According to r²SCAN+rVV10, the reaction Ru(PhEt)(Et-chd·H)* + H2 → RuH(PhEt)* + Et-chd·H2 on a-SiO2 substrate with 4.1 OH per nm² after the Ru(PhEt)(Et-chd) precursor has reacted with a surface O-H group to give bound O-Ru(PhEt)(Et-chd·H) (1.45 nm² surface unit cell) (remark: one patch of a glass that a learned potential made; the precursor's own reaction is doubtful; the slab has a lower form) has a H-C distance at the transition state (a bond that the reaction forms) of 1.53 Å, a Ru-H distance at the transition state (a bond that the reaction forms) of 1.64 Å, a H-H distance at the transition state (a bond that the reaction breaks) of 1.06 Å, a Ru-C distance at the transition state (a bond that the reaction breaks) of 2.35 Å, a lower bound on the transition state's imaginary frequency of 753 cm-1 and a zero-point correction to the transition-state energy (relative to the separated reactants) of 0.12 eV.